We ran r2SCAN on HfTaC2 (space group Fd-3m, #227) and found that its bulk modulus K is 294 GPa.
When Cs2PbSi (space group I-42d, #122) is calculated with r2SCAN, the bulk modulus K is 13 GPa.
We ran r2SCAN+rVV10 on Ba4Bi2CdZnO12 (space group R-3m, #166) and found that its bulk modulus K is 118 GPa.
When Ac2Po3S2 (space group Cmcm) is calculated with r2SCAN, the bulk modulus K is 39 GPa.